Simulation summary

| formula | system | functional | remark | ground-state Bader charge of Ir [e] | net Bader charge of the core-ionized iridium atom, core-hole charge included [e] |
|---|---|---|---|---|---|
| clean Ir(111) surface | surface Ir atom (bonded to 9 Ir, and to C of the adsorbate; 0.1 Å above the adsorbate-free surface's top heavy atom; one of 3 alike) beside the adsorbed product of the step Pt(MeCp)Me3 → Pt(MeCp)Me2* + Me*, surface concentration Γ = 0.98 nm⁻² | r2SCAN on r2SCAN+rVV10 geometries | the product may have lower forms | 0.07 | -0.11 |